r2SCAN+U run on VBaO3 (P1) finished: energy above hull = 63 meV/atom, density = 6.02 g/cm³
r2SCAN+rVV10 run on ZnHgTe2 (P-4m2) (remark: without LO-TO splitting) finished: highest zone-center phonon frequency = 173 cm⁻¹